First-principles data

Crystal & Space group & System & Functional & Remark & Result \\
\hline
Ba$_2$SrPt (0 1 0) & Pnna, No. 52 & Ba-terminated, with Pt beneath & DFT (r2SCAN) & - & WF 2.3 eV \\
Ba$_4$PdCu & P2/m, No. 10 & - & r2SCAN+rVV10 & - & calculated band-gap energy 0.0 eV \\
Ba$_2$TiSnO$_6$ & Fm-3m, No. 225 & missing O atom (VO) & r2SCAN with HSE06 band edges & further charges may be stable & no-phonon line energy for hole trapping by the defect in charge state 0 2.55 eV; structural relaxation energy after a defect of charge 0 captures a hole 1.08 eV; average phonon energy ⟨ħω⟩ for hole trapping at a defect of charge 0 59 meV; lower limit on the Huang–Rhys factor for hole capture by a center of charge 0 18.4; classical hole capture barrier from the configuration coordinate diagram (initial charge 0) 0.50 eV; free-to-bound emission peak (radiative hole capture, initial q = 0) 1.47 eV \\
Cu2O & - & N migration by the interstitial mechanism, cuprite, charge -1 & RPA+ on r2SCAN's orbitals & At the lowest form the closed shell isn't the lowest electronic state; In HSE06 the form with 2 unpaired electrons is 0.26 eV lower, and its own barrier is 1.32 eV; r2SCAN's gap at that k-point is only 0.48 eV in one structure, and the RPA is unsure at small gaps; this method missed its lab check & 3D migration barrier 1.43 eV \\
3R-molybdenum ditelluride & - & Te-site N (NTe), on the 3a site, fractional coordinates 0, 0, 0.25 & r2SCAN+rVV10 with HSE06 band edges & - & (0/-) acceptor level above the valence band 0.28 eV; (0/-) acceptor level below the conduction band 0.97 eV \\
C32H22F10N2O6 & P-1 & Cl on F's site, site 2i at 0.26 0.74 0.56, in equilibrium with the phases into which the crystal would decompose & r2SCAN+rVV10 with HSE06 band edges & - & formation energy at the VBM for charge state 0 -0.07 eV \\
zinc orthostannate & P4$_1$22, No. 91 & O-site F (FO), crystallographic site 8d, x/a = 0.01, y/b = 0.26, z/c = 0.76 & hybrid DFT (HSE06) & - & (+/0) donor level above the valence band 3.29 eV; (+/0) donor level below the conduction band 0.03 eV \\
YbIrIn5 & P4/mmm & (112) surface, ending in 2 In over YbIrIn & DFT (r2SCAN) & - & change in distance of the outermost In atoms from the slab midplane on relaxation 0.21 Å \\
3R-MoSeS & R3m & Mo vacancy & r2SCAN+rVV10 with HSE06 band edges & further charges may be stable & no-phonon line energy for hole trapping by the defect in charge state -2 0.76 eV; structural relaxation energy after a defect of charge -2 captures a hole 0.06 eV; free-to-bound emission peak (radiative hole capture, initial q = -2) 0.70 eV; luminescence band width at 300 K for capture of a hole by the defect with charge -2 0.13 eV \\
cubic ceria & - & O-site F (FO) & hybrid DFT (HSE06) & further charges may be stable & (+/0) donor level above the valence band 2.97 eV; (+/0) donor level below the conduction band 0.54 eV \\
AgHg2BS4 & Pmn21 & F on S's site, site 4b at 0.21 0.68 0.58 & hybrid DFT (HSE06) & - & (+/-) transition level above the valence band 1.36 eV; (+/-) transition level below the conduction band 0.28 eV \\
defect chalcopyrite ZnGa2S4 & I-4 & Cr on Zn's site & r2SCAN with HSE06 band edges & - & (2+/+) double donor level above the valence band 0.40 eV; (2+/+) double donor level below the conduction band 3.15 eV; (+/0) donor level above the valence band 1.29 eV; (+/0) donor level below the conduction band 2.25 eV; (0/-) acceptor level above the valence band 2.57 eV; (0/-) acceptor level below the conduction band 0.97 eV \\
Ba2NiOsO6 & Fm-3m & (111) surface, ending in Ni over BaO3 & DFT (r2SCAN) & - & WF 3.4 eV \\
MgCdSe$_2$ & P-4m2, No. 115 & Cd antisite on the Se site (CdSe) & DD-RSH-CAM & further charges may be stable & (2+/+) double donor level above the valence band 2.25 eV; (2+/+) double donor level below the conduction band 0.95 eV; (+/0) donor level above the valence band 2.59 eV; (+/0) donor level below the conduction band 0.61 eV \\
Ag(AsF6)F & Pnma & (011) surface, ending in F over F, from the bulk band edges & DFT (r2SCAN) & - & VBM depth below vacuum 9.8 eV \\
Ni$_{0.5}$Cr$_{0.5}$B & Cmcm, No. 63 & randomly substituted solid solution & DFT (r2SCAN) & - & formation enthalpy -0.3 eV/atom \\